Calculated properties

crystal; symmetry; case; theory; remark; surface formation energy [J/m^2]; measured
NaNO2; Imm2; (110) surface, 9.1 Å film; revTPSS; doubtful: it includes the strain energy of another functional's geometry; 0.08; -
B3 AlP(1 1 0) surface; -; 11.6 Å thick film; DFT (PBEsol); -; 0.99; -
hexagonal close-packed Al(10-10) surface; -; 9.8 Å thick film; PET-MAD-S 1.6 (machine-learned potential); -; 0.96; Al (Fm-3m): mean surface energy 0.98 J/m²
AgCdSb(1 1 0) surface; F-43m; 11.6 Å thick film; DFT (PBEsol); -; 0.64; -